Computed values

When cubic LaAlO3 [Pm-3m] (+2.4% biaxial strain in the (111) plane, other dimensions held) is calculated with MACE-MPA-0 (machine-learned potential), the energy difference ΔE with respect to the unstrained lattice is 18.75 meV per atom and the ⟨σ∥⟩ (tension positive) is 10.71 GPa.

We ran DFT-PBE on InGaAsSb [R3m] (under biaxial strain of +3% in the (10-10) plane, other dimensions fixed) (remark: doubtful: it includes the strain energy of another functional's geometry) and found that its energy difference ΔE with respect to the unstrained lattice is -8.972 meV per atom.

When RbLiF2 [C2/c] (-1% uniaxial strain parallel to [100]) is calculated with PET-MAD-S 1.6 (machine-learned potential), the energy difference ΔE with respect to the unstrained lattice is 0.292 meV per atom and the axial stress under uniaxial loading (tensile positive) is -0.606 GPa.

When LiAg7O4 [C2/m] (biaxially strained by +3% in the (100) plane) is calculated with SevenNet-l3i5+D3(BJ) (machine-learned potential) (remark: doubtful: it relaxed to a cell whose proportions differ from the given one's by over 8%), the energy difference ΔE with respect to the unstrained lattice is 3.243 meV per atom and the ⟨σ∥⟩ (tension positive) is 1.235 GPa.